DFT results

Boltzmann equation in PET-MAD, on a structure that the potential relaxed and DFT didn't gives AlF₇Ge (Imma) (temperature: 300) a share of the lattice thermal conductivity that is tunnelling between modes at 300 K by the Boltzmann equation in a learned potential of 14 %, a share of the heat-carrying phonons' scattering that is by four-phonon collisions at 300 K by the Boltzmann equation in a learned potential of 18 % and a free path beyond which half of the heat is carried at 300 K by the Boltzmann equation in a learned potential of 8.0 nm.
r²SCAN+rVV10 gives Br₃CdPZn₂ (Pm) a volume of 27.0 Å³ per atom.
DFT (PBEsol) gives B2 CuSc (Pm3̄m) a logarithmic mean energy of the phonons that couple of 10.2 meV, a London penetration depth without defects of 45 nm, a coherence length without defects of 1174 nm and a product of λ and the phonons' mean square energy of 109 meV².
r2SCAN meta-GGA predicts that Al₂B₂O₇Sr (R32) has a formation energy of -3.06 eV per atom.
r²SCAN+rVV10 predicts that AlF₄Na (Cmcm) has a formation energy of -3.64 eV per atom.
r2SCAN meta-GGA predicts that Cs₂PoSSe (Imm2) has an electronic permittivity of 5.96, a lowest optical vibration at Γ of 34 cm⁻¹, a highest vibration at Γ, with the longitudinal shift of 242 cm⁻¹ and a mean frequency of the polar vibrations of 52 cm⁻¹.
r²SCAN+rVV10 gives Na4I3Br (Pm-3m) a density of 3.68 g/cm³, an energy above competing phases of 17 meV/atom and a cohesive energy of 2.83 eV/atom.
DFT (PBEsol) gives rock-salt PbTe (Fm3̄m) (temperature: 300) a lattice thermal conductivity along c at 300 K by the Boltzmann equation in PBEsol of 2.43 W/(m K). Experimentally, it has a thermal conductivity of 0.024 W/(cm K) (273 K).
r2SCAN meta-GGA predicts that CrNbSi (P6̄2m) has a Fermi velocity of 2.17 10⁵ m/s.
HSE06 hybrid DFT gives Li₂Te₃Zr (C2/m) a theoretical least direct gap of 1.06 eV.
r²SCAN+rVV10 gives B₂BaO₆Sn (Pa3̄) a theoretical least direct gap of 4.87 eV.
r²SCAN+rVV10 gives CF₄MgZr₂ (R3̄m) a density of 5.10 g/cm³, an energy above competing phases of 61 meV/atom, a cohesive energy of 6.08 eV/atom and a states at Fermi level of 0.16 per eV per atom.
r2SCAN meta-GGA predicts that C₃N₆Sc₂ (P6/mmm) has a density of 2.11 g/cm³ and a cohesive energy of 6.24 eV/atom.
PET-MAD, by classical dynamics at 300 K gives V2H (P42/nnm) (temperature: 800) a linear thermal expansion at 300 K in dynamics under a universal potential of 2.9 10⁻⁶/K.
HSE06 hybrid DFT gives alpha-LiAlO2 (R-3m) a theoretical band gap of 8.47 eV.
phonons alone in r²SCAN, at 300 K predicts that AuInY (P6̄2m) has a mean free path of electrons at 300 K in r2SCAN of 7.9 nm.
r²SCAN+rVV10 predicts that BeF₄Na₂ (R3̄) has a theoretical least direct gap of 7.34 eV.
HSE06 hybrid DFT gives BrLuS (Pmmn) a theoretical band gap of 3.90 eV.
r2SCAN meta-GGA predicts that BaCu2Sb2 (P4/nmm) has a formation energy of -0.55 eV per atom.
r²SCAN+rVV10 predicts that LaPaO4 (R-3m) has a highest vibration at Γ, without the longitudinal shift of 606 cm⁻¹, a strongest Raman line between 120 and 400 cm⁻¹ of 374 cm⁻¹, a scattering efficiency of the strongest Raman line between 120 and 400 cm⁻¹ of 111.5 10⁻⁹ per cm and steradian, a scattering efficiency of all the Raman lines between 120 and 400 cm⁻¹, longitudinal ones aside of 111.5 10⁻⁹ per cm and steradian and a share of the strongest Raman line between 120 and 400 cm⁻¹ in the spectrum's area of 12 %.
PBEsol, at 300 K with vibrations gives OsPZr (P6̄2m) a volume at 300 K with vibrations by PBEsol of 15.21 Å³ per atom.
r²SCAN+D3 predicts that Bi₂PtSe₂ (R3̄m) has a volume of 25.1 Å³ per atom.
r2SCAN meta-GGA predicts that S₃Y₂ (C2/m) has a formation energy of -2.39 eV per atom. As measured, S3Y2 (P21/m) has a formation enthalpy of -1180 kJ/mol (298 K).
r²SCAN+rVV10 gives BaCdPSb (P4/nmm) a volume of 28.1 Å³ per atom.